| formula | space group | case | theory | remark | result |
|---|---|---|---|---|---|
| HfZrO4 | Pc | Sr on Hf's site, net spin 1 μB at charge -1 and 0 μB at charge -2 | HSE06 | one charge is never the lowest (negative U); from an extrapolated curve; such values missed their lab check | relaxation energy in charge state -1, from the equilibrium geometry of charge state -2 1.24 eV; Huang–Rhys factor in charge state -1, starting from the geometry of charge state -2 34 |
| monoclinic zirconia | P21/c | Tc atom occupying a Zr lattice site, total magnetic moment 2 μB for q = -3 and 1 μB for q = -4, metastable configuration at q = -4 | DD-r2SCAN | one charge is never the lowest (negative U); the spin is unsure; such values missed their lab check | relaxation energy in charge state -3, from the equilibrium geometry of charge state -4 1.42 eV; Huang–Rhys factor in charge state -3, starting from the geometry of charge state -4 45; effective phonon energy at charge -3, -3/-4 configuration coordinate 27 meV; effective phonon energy at charge -4, -3/-4 configuration coordinate 27 meV |